Crystal & Space group & System & Functional & Remark & Result \\
\hline
Ba2SbO6 & Fm-3m & - & r²SCAN & - & mass per unit volume 5.573 g/cm^3; mean nearest-neighbour distance 2.185 Å; lattice parameter a 8.372 Å; ⟨d_NN⟩ (Sb site, 6-fold coordination) 1.963 Å \\
MgScIrGe & F-43m & - & PBEsol & - & elastic modulus C44 87.66 GPa; Hill-averaged Poisson ratio 0.392 \\
Y3Ru2Ni & P4/mmm & under biaxial strain of +2% in the (110) plane, other dimensions fixed & HSE06 & without LO-TO splitting & top zone-centre optical mode 206 cm⁻¹ \\
KNaCdS2 & P2/c & keeping the KAgCdS2 lattice & r²SCAN & without LO-TO splitting & top zone-centre optical mode 414 cm⁻¹ \\